DFT results

## saturated AlN(10-10) with one Al–NH2 bond per topmost Al and one N–H bond per topmost N, band of the scissor of NH2 bonded to Hf (mixed with the scissor of NH2 bonded to Al; 3 modes per cell) at the reacting site before the step N-H* + N-Hf(NH2)3* → (N)2Hf(NH2)2* + NH3 (earlier: HfCl4 binds at N-H and loses Cl as HCl, then NH3 replaces the grafted group's Cl with NH2, releasing HCl (three times)), 0.9 nm² cell
DFT-PBEsol results
remark: another conformer than in r2SCAN+rVV10
intensity-weighted mean harmonic frequency: 1471 cm^-1

## monoclinic HfO2 in P21/c, Al on Hf's site next to W on Hf's site, charge 0, spin 1/2, about C1 symmetry, nucleus: Hf with 7 O at 2.02 to 2.24 Å, 3.38 Å from the atom with the most spin
hybrid DFT (HSE06) results
∫(ρ↑ − ρ↓) dV over the atom's Voronoi cell: 0.006 electrons
Ns↑ − Ns↓ in the atom's PAW sphere: 0.001 electrons
atomic p spin population ρp (PAW sphere): 0.001 electrons
d-projected spin magnetization within the atom's PAW sphere: 0.004 electrons

## Ta2O5 in the amorphous state, reaction Ta-O + HCl → Ta-Cl + H-O of one molecule with one Ta-O bond, at one 2.01 Å bond picked for a low transition state, with the attacked Ta bonded to 5 O, and the leaving O to 3 Ta at angles of 100° and 141° to the bond
PBE0-D3(BJ) on r2SCAN+rVV10 geometries results
remark: not checked against measurements; a learned potential made the glass; the search is unsure in glasses with a metal
encounter complex energy relative to the infinitely separated molecule and glass: 0.09 eV

## CoO (100) surface, no adsorbates, reaction Co* + 2 CH3COOH(g) → Co vacancy holding 2 H + Co(CH3COO)2(g) at a top Co atom (originally bonded to 5 O), 1.42 nm² cell
RPBE//r2SCAN+rVV10 results
remark: r2SCAN+rVV10 missed its lab check on which materials etch; a structure isn't fully relaxed; another spin state is close in energy
overall reaction energy, normalised to the number of atoms removed: -0.06 eV

## elementary step HI* → H* + I* on the Si-terminated Mo3Si(110) surface bearing 6.7 pre-adsorbed I per nm², 1.35 nm² cell
harmonic transition-state theory on rev-vdW-DF2 results
remark: this method missed its lab check on clean surfaces' barriers; any barrier to entering the layer is left out
common logarithm of the reaction probability per surface collision from the gas phase at 300 °C, layer blocking not included: -3.5

## regular Si-O bond near the interface of SiO2 on the polar faces of 4H-SiC (model 4), 1.4 Å into the amorphous SiO2 from interface 1, the Si face, (0001), of 4H-SiC against SiO2, total charge 0, reaction: Si-O + H2 → Si-H + H-O
DFT (r2SCAN) results
remark: one path at one site in one model; only H's modes are counted; not checked against measurements
ΔZPE of the forward barrier for H: 0.088 eV
zero-point energy correction to the forward activation energy, with deuterium: 0.062 eV
ΔZPE of the reverse barrier with hydrogen: -0.131 eV
ZPVE correction to the reverse reaction barrier with D: -0.093 eV
ΔE_ZPE (reaction, H): 0.219 eV
ΔE_ZPE (reaction, D): 0.155 eV

## α-cristobalite SiO2(101) surface with 4.9 single silanol groups per nm², band of the Si-O stretch of OH bonded to Si (mixed with the motion of the slab's own bonds; bend of OH bonded to Si; the higher in wavenumber of 2 such; 6 modes per cell) at the reacting site after the step O-SiMe3* + BCl3 → O-BCl2* + SiMe3Cl (earlier: SiMe3(NMe2) binds at O-H and loses NMe2 as HNMe2), 1.6 nm² cell
rev-vdW-DF2 results
remark: not checked against measurements; the product may have lower forms
IR band intensity per simulation cell (electric field along the surface normal): 150 km/mol

## reaction Sc(Me-amd)3* → Sc(Me-amd)2* + Me-amd* on Al/Sc-terminated Al3Sc(111) precovered with 2.0 Me-amd per nm², 2.03 nm² cell, Me-amd: N,N'-dimethylacetamidinate
r2SCAN+rVV10//rev-vdW-DF2 results
remark: the same calculation in rev-vdW-DF2 missed its lab check on clean surfaces' barriers; the layer rearranges into a higher form than its reference, and a lower one may exist
activation barrier relative to the adsorbed reactant: 1.16 eV

## PdAl in P2_13, vacancy-N pair (V(Al)–N(i))
r2SCAN + defect scattering theory results
remark: not checked against measurements; another form may be the real one
dilute-limit defect resistivity per at.%: 54.8 μΩ cm per at.%

## Hf2Si2O5N2 in the amorphous state, reaction Si-O + NH3 → Si-NH2 + H-O of one molecule with one Si-O bond, at one 1.61 Å bond picked for a low transition state, with the attacked Si bonded to 3 O and 1 N, and the leaving O to 1 Si and 1 Hf at an angle of 166° to the bond, at the transition state
r2SCAN+rVV10 results
remark: a learned potential made the glass; other bonds change too; the highest of 2 saddles; the attacked bond doesn't fully break; a higher saddle may lie on the way
net Bader charge of the silicon atom under attack: 3.18 e
leaving O Bader charge: -1.46 e
AIM charge on the nitrogen atom from the reactant molecule: -1.47 e
q_Bader(transferred H): 0.63 e

## Ga2O3 in the amorphous state, O atom (neighbours Ga at 1.82 Å (which has 4 O), Ga at 1.97 Å (6 O), Ga at 1.98 Å (5 O)), defect-free, quenched sample 5, 1 eV broadening, energy scale calibrated to ZnO's measured peak
r2SCAN with half a core hole results
remark: such values missed their lab check; a learned potential made the glass
O K-edge onset energy (σ = 0.25 Mb): 532.70 eV
E_centroid (O K-edge XAS, 528–548 eV): 539.40 eV
location of the 1st of 3 maxima in the O K-edge absorption cross-section: 536.6 eV
O K-edge XAS peak position (peak 2 of 3): 539.6 eV
energy of the 3rd of 3 absorption maxima at the oxygen K edge: 541.8 eV

## reaction Cu(hfac)(cod)* → Cu(cod)* + hfac* on Al-terminated θ-CuAl2(001) precovered with 13.7 H per nm², 1.83 nm² cell, cod: 1,5-cyclooctadiene, hfac: hexafluoroacetylacetonate
harmonic transition-state theory on r2SCAN+rVV10//rev-vdW-DF2 results
remark: the same calculation in rev-vdW-DF2 missed its lab check on clean surfaces' barriers; the surface itself rearranges; the layer rearranges into a higher form than its reference, and a lower one may exist; an adsorbed state may be short-lived; it may split as it lands; the barrier may be too high, as the path starts above the reactants' lowest state; the saddle has no imaginary mode on a rigid slab; may include a further rebuilding of the surface; may be too fast, as any rise to the separated fragments isn't counted
log10 kf(200 °C) in s⁻¹: 4.1
log10 kf(300 °C) in s⁻¹: 5.5
log10 kf(400 °C) in s⁻¹: 6.5

## gas-phase abstraction MoCp2Cl2 + CH3 → MoCp2Cl + CH3Cl
transition-state theory with Eckart tunneling on ωB97M-V//ωB97X-D3(BJ) results
remark: not checked against measurements
log10 rate constant (cm3 molecule-1 s-1, 100 °C, high-P limit): -20.6
log10 rate constant (cm3 molecule-1 s-1, 200 °C, high-P limit): -19.1
log10 rate constant (cm3 molecule-1 s-1, 300 °C, high-P limit): -18.1
log10 rate constant (cm3 molecule-1 s-1, 400 °C, high-P limit): -17.4

## bare Ir(111) slab, C atom (bonded to H, C and Co, and to Ir of the surface) of intact adsorbed dicobalt hexacarbonyl tert-butylacetylene, coverage 0.63 per nm²
r2SCAN+rVV10 results
remark: partly dissociated, with a bond stretched by over 18%; at best metastable, as a reacted form is lower
length of the C–H bond: 1.10 Å
bond distance R(C–C): 1.48 Å
length of the C–Co bond: 2.00 Å
C(adsorbate)-Ir(surface) bond distance: 2.04 Å
height h above the top non-H atom of the adsorbate-free slab: 2.1 Å

## AlSb (F-43m) at 6.25% Mg occupancy of the Al site (1.1×10²¹ Mg atoms per cm³), periodic array of neutral dopants, at the undoped r2SCAN+rVV10 lattice, no spin-orbit coupling
HSE06 on r2SCAN geometries results
remark: this method missed its lab check
m_opt (pristine host, rigid-band model, equal hole density): 0.437 mₑ
unscreened ħω_p (undoped host, rigid bands, same hole concentration): 1.84 eV

## W in Pm-3n, Rh(i) migration
DFT (r2SCAN) results
remark: not checked against measurements; activation energies built on it missed their lab check
migration barrier in all three dimensions: 0.44 eV